First-principles data

1. reaction AlH3(N(CH3)3)* → AlH2(N(CH3)3)* + H* on Rh(111) precovered with 2.5 Me-amd per nm², 1.57 nm² cell, Me-amd: N,N'-dimethylacetamidinate: rev-vdW-DF2 Al-H distance in the transition state (breaking bond) 2.03 Å, magnitude of the transition state's imaginary frequency (rigid slab) 363 cm-1, net Bader charge on the adsorbate in the transition state 1.09 e, zero-point correction to the forward barrier -0.05 eV
2. elementary step AlH2I* → AlHI* + H* on D0₂₃-type ZrAl3(110) with Al termination: rev-vdW-DF2 Al-H distance in the transition state (breaking bond) 3.01 Å, magnitude of the transition state's imaginary frequency (rigid slab) 286 cm-1, net Bader charge on the adsorbate in the transition state -1.39 e, zero-point correction to the forward barrier -0.06 eV
3. the reaction AlH(N(CH3)3)* → Al(N(CH3)3)* + H* on Al/Ru-terminated RuAl(110): rev-vdW-DF2 Al-H distance in the transition state (breaking bond) 2.44 Å, magnitude of the transition state's imaginary frequency (rigid slab) 342 cm-1, net Bader charge on the adsorbate in the transition state 1.26 e, zero-point correction to the forward barrier -0.04 eV
4. transfer of one hydrogen atom from AlH(CH3)2* to the surface, leaving Al(CH3)2*, on NiAl(110) (Al/Ni-terminated, 3.2 preadsorbed CH2CHCH2/nm²), slab area 0.94 × 10⁻¹⁴ cm² per cell: rev-vdW-DF2 Al-H distance in the transition state (breaking bond) 3.21 Å, magnitude of the transition state's imaginary frequency (rigid slab) 191 cm-1, net Bader charge on the adsorbate in the transition state -0.05 e, zero-point correction to the forward barrier -0.05 eV
5. AlH(CH3)* → Al(CH3)* + H* step on the (001) face of Al/Cu-terminated η2-CuAl, indexed with b < c < a: rev-vdW-DF2 Al-H distance in the transition state (breaking bond) 2.55 Å, magnitude of the transition state's imaginary frequency (rigid slab) 400 cm-1, net Bader charge on the adsorbate in the transition state 0.25 e, zero-point correction to the forward barrier -0.07 eV
6. elementary step AlHF* + * → AlF* + H* on Pt(111): rev-vdW-DF2 (remark: the saddle is mainly another motion than the bond's breaking) Al-H distance in the transition state (breaking bond) 1.60 Å, magnitude of the transition state's imaginary frequency (rigid slab) 109 cm-1, net Bader charge on the adsorbate in the transition state 0.76 e, zero-point correction to the forward barrier -0.02 eV